DFT results

tetragonal Cd<sub>2</sub>Ga<sub>2</sub>Ni<sub>3</sub> (I4/mmm, #139) by RPA on RPBE's orbitals, for r2SCAN's lowest face → surface energy in the random phase approximation 0.97 J m-2
La2Th (I4/mmm) by RPA on RPBE's orbitals, for r2SCAN+rVV10's lowest face → surface energy in the random phase approximation 0.79 J m-2
Rh (Fm-3m) by RPA on RPBE's orbitals, for r2SCAN's lowest face → surface energy in the random phase approximation 2.72 J m-2
tetragonal Re<sub>2</sub>Ti (I4/mmm, #139) by RPA on RPBE's orbitals, for r2SCAN's lowest face → surface energy in the random phase approximation 3.45 J m-2
trigonal AlCuLi (P3m1, #156) by RPA on RPBE's orbitals, for r2SCAN's lowest face → surface energy in the random phase approximation 0.88 J m-2
orthorhombic AlGaTaZn (Pmmm, #47) by RPA on RPBE's orbitals, for r2SCAN's lowest face → surface energy in the random phase approximation 1.08 J m-2
trigonal Be<sub>2</sub>MgN<sub>2</sub> (P-3m1, #164) by RPA on RPBE's orbitals, for r2SCAN's lowest face → surface energy in the random phase approximation 1.26 J m-2
tetragonal AlRu<sub>2</sub>Si (P4/mmm, #123) by RPA on RPBE's orbitals, for r2SCAN's lowest face → surface energy in the random phase approximation 2.47 J m-2
tetragonal Al<sub>2</sub>AuTi (P4/mmm, #123) by RPA on RPBE's orbitals, for r2SCAN's lowest face → surface energy in the random phase approximation 1.75 J m-2
cubic FeMnSiV (F-43m, #216) by RPA on RPBE's orbitals, for r2SCAN's lowest face → surface energy in the random phase approximation 2.95 J m-2
rhombohedral CHf<sub>3</sub>N (R3m, #160) by RPA on RPBE's orbitals, for r2SCAN's lowest face → surface energy in the random phase approximation 1.99 J m-2